rhombohedral Ca5CdSn3 [R-3m] | DFT-PBEsol | formation energy -0.57 eV/atom
orthorhombic BeCO3 (beryllium carbonate) [Ama2] | DD-r2SCANH | excess of the smallest direct bandgap over the fundamental bandgap at the DD-r2SCANH level 0.32 eV